We ran HSE06+rVV10 on r2SCAN+rVV10 geometries on one Ti atom adsorbed on 6% biaxially tensile-strained free-standing monolayer h-BN with a single B vacancy (where it lands, in a periodic sheet of 71 atoms) and found that its highest filled level relative to the vacuum (on the atom's side) is -4.96 eV and its lowest empty level relative to the vacuum (on the atom's side) is -1.75 eV. When a 5-layer stack of WS2 in AbA BcB AbA BaB CbC stacking (sites lettered from the bottom, anions in capitals) is calculated with r2SCAN+rVV10, the spacing between the facing atomic planes of layers 1 and 2 (from the bottom) is 3.129 Å, the spacing between the facing atomic planes of layers 2 and 3 (from the bottom) is 3.120 Å, the spacing between the facing atomic planes of layers 3 and 4 (from the bottom) is 3.128 Å and the spacing between the facing atomic planes of layers 4 and 5 (from the bottom) is 3.128 Å. We ran r2SCAN on an In atom (bonded to 5 O and 1 H; to 6 O without the defect; 2.20 Å from the defect) at an O vacancy holding one H (charge +1; as H on metal; the missing O was bonded to 2 In and 1 Zn; nearest metals In at 2.0 Å, Zn at 2.1 Å, In at 2.2 Å, In at 3.1 Å and Zn at 3.7 Å) in amorphous oxide of In and Zn in the atomic ratio 1:1 (remark: not checked against measurements; a learned potential made the glass; without the cell's charged background, about 0.2 eV higher per unit of positive charge; with the core hole its sign may differ) and found that its initial-state In 1s binding-energy shift (relative to its element's mean in the defect-free film) is -0.09 eV and its initial-state In 1s binding-energy shift (relative to the same atom without the defect) is 0.54 eV. We ran r2SCAN on an O atom (neighbours Zn at 1.94 Å (which has 4 O), In at 2.05 Å (5 O), In at 2.16 Å (5 O)) in amorphous phase of In-Ga-Zn-O with 4:2:3 cation stoichiometry (defect-free, quenched sample 1) (remark: not checked against measurements; a learned potential made the glass) and found that its initial-state O 1s binding-energy shift (relative to its element's mean in the defect-free film) is 0.08 eV. When gaseous TiClBr2 (name: dibromochlorotitanium) is calculated with ωB97X-D3(BJ), the zero-point energy is 0.087 eV. We ran RPBE//r2SCAN+rVV10 on the etch step *NbCl + *Cl → NbCl2(g) (the Nb is an adatom, and takes Cl from the terrace) on Nb(110) with 0.8×10¹⁴ cm⁻² Cl adsorbed on the terrace (1.23 nm² cell) (remark: not checked against measurements; its electronic state is in doubt) and found that its reaction energy (to the adsorbed products, before desorption) is 0.06 eV. When a neutral Si atom interacting with a second neutral Si atom in vacuum (lowest electronic state found, spin-unrestricted) is calculated with scalar-relativistic MP2 (remark: unlike r2SCAN's), the net number of unpaired spins (0.125 Å apart) is 2 and the net number of unpaired spins (1.8 Å apart) is 0.00. When rock salt AlN with B on 16.7% of the cation sites (stress-free, one quasi-random Al40B8N48 cell) is calculated with LDA (remark: the same calculation in HSE06 missed its lab check), the calculated band gap (counting any defect levels) is 3.10 eV. We ran r2SCAN-D4//ωB97X-D3(BJ) on the gas-phase reaction e + ZrCl3(NSi2H6) → ZrCl2(NSi2H6)⁺ + Cl + 2e with rearrangement of the fragment ion (remark: not checked against measurements) and found that its thermochemical threshold energy at 0 K is 11.43 eV. When the etch step *WF4 + *F → WF5(g) (the W is an adatom, and takes F from the terrace) on W(110) with 3.5×10¹⁴ cm⁻² F adsorbed on the terrace (1.13 nm² cell) is calculated with rev-vdW-DF2//r2SCAN+rVV10 (remark: not checked against measurements; the reference surface isn't in its lowest form; the surface rearranged as it relaxed), the reaction energy (to the adsorbed products, before desorption) is 0.67 eV and the reaction energy (to the adsorbed product in its lowest form found) is 0.63 eV. We ran B3LYP-D4/C-PCM with 12 explicit outer waters on the [Al(C2H3O2)(H2O)5]2+ cation in aqueous media (octahedral, singlet, ligand bound by 1 carboxyl O; ligand, in any protonation state: acetate) and found that its mean bond length from Al to the ligand's carboxyl O is 1.911 Å, its mean bond length from Al to water is 1.907 Å, its number of hydrogen bonds donated to the outer waters is 9 and its number of hydrogen bonds accepted from the outer waters is 2. When atomic O adsorbed on fluorinated bixbyite In2O3(111), with 3.4 bridging F per nm² (coverage 0.56 per nm²) is calculated with r2SCAN+rVV10 (remark: a bond of the surface opens), the shortest bond from adsorbate O to surface In is 2.12 Å and the shortest bond from adsorbate O to surface O is 1.50 Å. When interstitial Al in zinc-blende ZnSe (F-43m) is calculated with DD-RSH-CAM (remark: the guest may have taken a host atom's site; this charge state isn't settled), the distance from the Al atom to its nearest neighbour, Se (charge +2) is 2.43 Å and the distance from the Al atom to its nearest neighbour, Zn (charge +1) is 2.41 Å. When the reaction O-[C4H12NSi]* + Hf(NMe2)4 → O-Hf(NMe2)3* + [C4H12NSi]NMe2* (Hf(NMe2)4 = tetrakis(dimethylamido)hafnium) at a full inhibitor layer of bis(dimethylamino)dimethylsilane (bound by SiMe2(NMe2)2 + H* → SiC4H12N* + C2H7N; 2.0 per nm²), less one molecule per cell, on amorphous TiO2 with 4.1 OH per nm² (1.46 nm² cell, gas at 10 Pa) is calculated with transition-state theory on HSE06-D3(BJ)//r2SCAN+rVV10 (remark: not checked against measurements; from a constrained structure, not a true saddle; one patch of a glass that a learned potential made; the true top may be higher; with estimated vibrations), the log10 of the rate constant of the reaction from the adsorbed state in s⁻¹ (250 °C) is -4.0. When (Mg, Si)-codoped w-AlN with Mg on 8.33% and Si on 8.33% of cation sites (stress-free, one quasi-random Al40Mg4Si4N48 cell) is calculated with r2SCAN+rVV10, the mean Bader charge of Al is 2.50 e, the mean Bader charge of Mg is 1.69 e, the mean Bader charge of Si is 3.14 e and the mean Bader charge of N is -2.49 e. When an As-on-N substitution in β-Si3N4 (on the N site with 3 Si neighbours at a mean 1.74 Å, net spin 1 μB at charge +1 and 0 μB at charge 0, in a metastable form at charge +1) is calculated with HSE06 (remark: one charge is never the lowest (negative U); such values missed their lab check), the emission width at 0 K (electron capture at charge +1) is 0.56 eV. We ran optB88-vdW//r2SCAN+rVV10 on acetylacetone (enol) adsorbed on Si(100)-(2×1), with one H on each dimer atom (1.18 nm² cell) (remark: not checked against measurements) and found that its molecular adsorption energy (negative if bound) is -0.52 eV. When the ligand transfer F* + Ga(CH3)3 → CH3* + GaF(CH3)2, which hands CH3 to a top Hf atom (originally bonded to 5 F and 3 O) on fluorinated monoclinic HfO2(-111), with 18.3 F per nm² (1.31 nm² cell) is calculated with r2SCAN+rVV10 (remark: the starting site has a lower form; the surface is metastable, as it has a lower form), the zero-point correction to the activation barrier (from the adsorbed state) is 0.04 eV, the zero-point correction to the transition-state energy (relative to the separated reactants) is 0.08 eV, the zero-point correction to the adsorption energy before reaction is 0.04 eV and the zero-point correction to the reaction energy (from the separated reactants to the separated products) is 0.01 eV. We ran r2SCAN on an Al self-interstitial in Ru2Al3 (I4/mmm) (Al-Al dumbbell on Al's site, oriented about ⟨010⟩) and found that its relaxation volume (125-site supercell) is 23.7 Å³. When a Zr vacancy defect in ordered Hf0.5Zr0.5O2 (Pc) (net spin 0 μB at charge -2 and 1 μB at charge -3, in a metastable form at charge -3) is calculated with DD-r2SCAN (remark: a lower electronic state was found; one charge is never the lowest (negative U); one vibration describes it poorly; such values missed their lab check), the Huang Rhys factor (charge -2, from the geometry of charge -3) is 33, the effective phonon energy (charge -2, along the -2/-3 configuration coordinate) is 88 meV and the effective phonon energy (charge -3, along the -2/-3 configuration coordinate) is 47 meV. When gaseous SeH(NH2) is calculated with PBE0-D3(BJ), the Se-H distance (centre to ligand) is 1.480 Å, the Se-N distance (centre to ligand) is 1.843 Å, the intrinsic atomic orbital charge on the central Se is 0.15 e and the Bader charge on the central Se is 0.46 e. We ran r2SCAN+rVV10 on the reaction O-H* + Mo(MeCp)(CO)2(NO) → O-Mo(CO)2(NO)* + MeCpH (Mo(MeCp)(CO)2(NO) = dicarbonyl(methylcyclopentadienyl)(nitrosyl)molybdenum) on methylated amorphous SiO2 with 2.8 Si-CH3/nm² and 1.4 OH/nm² (model of SiOCH) (1.45 nm² cell) (remark: not checked against measurements; one patch of a glass that a learned potential made; the slab may have a lower form) and found that its reaction energy (from the separated reactants to the adsorbed products) is -0.06 eV, its reaction energy (from the separated reactants to the separated products) is 1.12 eV, its reaction energy (from the separated reactants to the separated products, with the surface annealed) is 0.97 eV and its desorption energy of the gaseous product is 1.18 eV. When wurtzite AlN with Sr on 4.17% of the cation sites and Ti on 4.17% of the cation sites (stress-free, one quasi-random Al44Sr2Ti2N48 cell) is calculated with PBEsol, the longitudinal sound speed along c at open circuit is 9.94 km/s. We ran r2SCAN on amorphous gallium zinc oxide (Ga:Zn = 2:1 in atomic ratio) with interstitial hydrogen (charge -1, as a hydroxyl whose O is bonded to Ga at 1.89 Å, with the next O 2.61 Å from H) (remark: a learned potential made the glass; this method's wavenumbers just missed their lab check) and found that its harmonic O-H stretch wavenumber is 3780 cm-1, its O-H bond length is 0.963 Å and its Bader charge of H is 0.55 e. We ran r2SCAN-D4/SMD//B3LYP-D4 on the reaction in water from reactants Si(NH2)4 and H3PO4 to products NH3 and Si(NH2)3(OP(O)(OH)2) (undissociated molecules at 1 mol/L in pure water, no explicit solvent) (remark: checked against only a few measurements) and found that its Gibbs energy of reaction at 25 °C is -91.3 kJ/mol. When the gas-phase dissociative ionization e⁻ + PdOBr → PdO + Br⁺ + 2 e⁻ is calculated with PBE0-D3(BJ)//ωB97X-D3(BJ) (remark: not checked against measurements), the thermochemical threshold energy at 0 K is 14.39 eV. We ran r2SCAN-D4//ωB97X-D3(BJ) on the gas-phase dissociative ionization e⁻ + ZnEt(NEtMe) → ZnEt⁺ + NEtMe + 2 e⁻ (remark: not checked against measurements) and found that its thermochemical threshold energy at 0 K is 9.84 eV. When W on In's site in zinc-blende InP (F-43m) (charge +1, 2 unpaired electrons, no free-carrier scattering) is calculated with HSE06 (partly with r2SCAN force constants) + T-matrix and Boltzmann transport (remark: the same calculation in r2SCAN missed its lab check on dopants that give free carriers; the defect's scattering is probably a little low; leaves out scattering by the defect's spin or reorientation), the threshold defect concentration (lowering the lattice thermal conductivity at 300 K by 10%) is 9e+18 cm⁻³ and the threshold defect concentration (lowering the lattice thermal conductivity at 300 K by 50%) is 1.2e+20 cm⁻³. We ran PBE0-D3(BJ)//ωB97X-D3(BJ) on the gas-phase dissociative electron attachment e⁻ + NbOBr → NbO + Br⁻ (remark: not checked against measurements) and found that its thermochemical threshold energy at 0 K is 0.55 eV. We ran PBEsol ΔSCF on r2SCAN+rVV10 geometries on a Si atom (bonded to O and 3 C) of intact adsorbed SiMe3(OH) on clean Si-Co-Si trilayer-terminated CoSi2(111) (coverage 0.91 per nm²) (remark: not checked against measurements; the hole is probably overscreened in this small cell) and found that its core-level Si 2p3/2 binding-energy shift (relative to Si bonded to O and 3 C in gaseous SiMe3(OH), after adding the adsorbate-free surface's work function) is 0.35 eV. We ran ωB97X-D3(BJ) on gaseous IrOCl4⁺ (singlet, rearranged, cation of: tetrachlorooxoiridium) and found that its Hirshfeld charge on the Ir atom is 0.57 e, its Hirshfeld charge on the O atom is -0.06 e, its least positive Hirshfeld charge on one Cl atom is 0.02 e and its most positive Hirshfeld charge on one Cl atom is 0.26 e. When the reaction N-H* + N-AlCl2* → (N)2AlCl* + HCl (later ligand exchange; following N-H* + AlCl3 → N-AlCl2* + HCl; the grafted Al is bonded to one N and two NH2 of the surface) on AlN(10-10), with one NH2 on each top Al and one H on each top N (0.93 nm² cell) is calculated with ωB97M-V//r2SCAN+rVV10 (remark: r2SCAN+rVV10 missed its lab check on barriers; may be largely strain; other bonds change too; the saddle may be that of another motion), the activation barrier is 1.96 eV, the reverse barrier (from the adsorbed products) is 0.30 eV and the overall barrier (largest rise from any state to a later one, desorption included) is 3.19 eV.